Computed values

formula & space group & system & method & remark & result \\
\hline
In$_{7}$P$_{2}$As$_{3}$Sb$_{2}$ & No. 160 & +0.5% uniaxial strain along [0001] & PET-OMat-S (machine-learned potential) & - & ΔE vs. the undeformed cell 0.169 meV per atom; uniaxial stress (+ tensile, − compressive) 0.367 GPa \\
InGaPAs & Cm & +1% uniaxial strain along [001] & PBEsol & - & ΔE vs. the undeformed cell 0.658 meV per atom; uniaxial stress (+ tensile, − compressive) 0.928 GPa \\
Lu6TaO12 & R-3 & -3% biaxial strain in the (0001) plane & PET-OMat-S (machine-learned potential) & - & ΔE vs. the undeformed cell 25.05 meV per atom; average in-plane stress (σ$_{xx}$ + σ$_{yy}$)/2 (tensile > 0) -10.96 GPa \\
Ta$_{2}$MoOs & No. 225 & +3% biaxial strain in the (111) plane & PET-OMat-S (machine-learned potential) & - & ΔE vs. the undeformed cell 36.42 meV per atom; average in-plane stress (σ$_{xx}$ + σ$_{yy}$)/2 (tensile > 0) 11.70 GPa \\
ZnBi2 & P-3m1 & +5.4% shear strain between [1-100] and [0001] & PBEsol & doubtful & ΔE vs. the undeformed cell 5.207 meV per atom \\
MgAl$_{10}$O$_{16}$ & No. 160 & +1.6% uniaxial strain along [1-100], other dimensions held & r2SCAN & - & ΔE vs. the undeformed cell 2.795 meV per atom; uniaxial stress (+ tensile, − compressive) 6.455 GPa \\
MgPb$_{4}$S$_{5}$ & No. 166 & -1.5% uniaxial strain along [11-20] & PBEsol & - & ΔE vs. the undeformed cell 1.127 meV per atom; uniaxial stress (+ tensile, − compressive) -0.964 GPa \\
Zn$_{3}$Hg$_{2}$S$_{4}$Te & No. 44 & +1.6% biaxial strain in the (001) plane & r2SCAN & - & ΔE vs. the undeformed cell 2.359 meV per atom; average in-plane stress (σ$_{xx}$ + σ$_{yy}$)/2 (tensile > 0) 1.021 GPa \\
Sn$_{3}$Mg$_{2}$Se$_{2}$Te$_{3}$ & No. 71 & +0.75% biaxial strain in the (001) plane & r2SCAN & - & ΔE vs. the undeformed cell 0.938 meV per atom; average in-plane stress (σ$_{xx}$ + σ$_{yy}$)/2 (tensile > 0) 0.729 GPa \\
Pb$_{4}$SbAsBr$_{2}$ & No. 119 & +4.5% biaxial strain in the (001) plane & r2SCAN & - & ΔE vs. the undeformed cell 33.79 meV per atom; average in-plane stress (σ$_{xx}$ + σ$_{yy}$)/2 (tensile > 0) 3.319 GPa \\
MoSi4C5 & R3m & +1% biaxial strain in the (0001) plane & MACE-MPA-0 (machine-learned potential) & - & ΔE vs. the undeformed cell 2.926 meV per atom; average in-plane stress (σ$_{xx}$ + σ$_{yy}$)/2 (tensile > 0) 4.244 GPa \\
K$_{2}$TaBr$_{6}$ & No. 225 & +1.5% biaxial strain in the (001) plane, other dimensions held & PET-MAD-S 1.6 (machine-learned potential) & - & ΔE vs. the undeformed cell 1.319 meV per atom; average in-plane stress (σ$_{xx}$ + σ$_{yy}$)/2 (tensile > 0) 0.425 GPa \\